formula & space group & system & method & ⁶⁹Ga quadrupolar coupling constant C_Q [MHz] & local spin population from Voronoi analysis [electrons] \\
\hline
wurtzite gallium nitride & P6_3mc & defect pair of N-site As and N-site P, charge +1, spin 1/2, about C1 symmetry, nucleus: Ga with 3 N at 1.92 Å and 1 As at 2.35 Å, 2.35 Å from the atom with the most spin & DD-PBE0 on HSE06 geometries & 30.4 & 0.069 \\
beta-gallium oxide & - & defect pair of Ga-site Al and Ga-site Zn, charge 0, spin 1/2, on the Ga site with 4 O at a mean 1.84 Å and the Ga site with 6 O at a mean 2.00 Å, about C1 symmetry, nucleus: Ga with 4 O at 1.83 to 1.86 Å, 3.22 Å from the atom with the most spin & r2SCAN on HSE06 geometries & 18.1 & -0.003 \\